Calculated properties

Formula	Symmetry	Functional	Remark	E − E(F4̄3m) [meV atom⁻¹]
ZrPtGe	P-6m2	RPA@r2SCAN	-	49.97
orthorhombic HfPtGe	Pnma	hybrid DFT (HSE06)	doubtful: it includes the strain energy of another functional's geometry	77.28
hexagonal ZrAuGa	P6₃mc	sX-LDA	doubtful: it includes the strain energy of another functional's geometry	-89.86
tetragonal CuGaAl	P4/nmm	hybrid DFT (HSE06)	doubtful: it includes the strain energy of another functional's geometry	5.88
hexagonal HfPtSi	P6̄2m	TPSS	doubtful: it includes the strain energy of another functional's geometry	-126.8
hexagonal HfAuAl	P6₃/mmc	HSEsol	doubtful: it includes the strain energy of another functional's geometry	2.15
tetragonal CuInSn	P4/nmm	DFT (PBEsol)	doubtful	4.72
tetragonal MgCuP	P4/nmm	PBE0	doubtful: it includes the strain energy of another functional's geometry	-23.15